At the r²SCAN level, a (110) slab of L21 AlCo2V (outermost layer AlCo2V, subsurface AlCo2V) shows a tensile surface stress averaged over directions of 2.3 N/m.
According to r²SCAN, a (010) slab of orthorhombic Al3Au2HfIrZr2 [#38] (outermost layer Zr, subsurface Au) has a tensile surface stress averaged over directions of 0.6 N/m.